Calculated properties

Formula & Symmetry & System & Functional & Remark & Energy of formation [eV] \\
\hline
trigonal S3SeSnTa & P3m1 & neutral Se monovacancy (V_Se), 24-atom simulation cell, with respect to the elemental phases & r2SCAN+D3(BJ) & - & 2.51 \\
monoclinic Pb3Se2Sn3Te4 & Cm & neutral Pb on the Te site (Pb_Te) (site 2 of 4), 36-atom simulation cell, with respect to the elemental phases & WC & doubtful: it includes the strain energy of another functional's geometry & 1.83 \\
monoclinic ReS5SeTa2 & Cm & neutral Ta monovacancy (V_Ta), 36-atom simulation cell, with respect to the elemental phases & r2SCAN+D3(BJ) & - & 7.17 \\
monoclinic Pd2SrZn & C2/m & neutral Zn on the Pd site (Zn_Pd), 36-atom simulation cell, with respect to the elemental phases & r2SCAN+SOC & doubtful: it includes the strain energy of another functional's geometry & 0.81 \\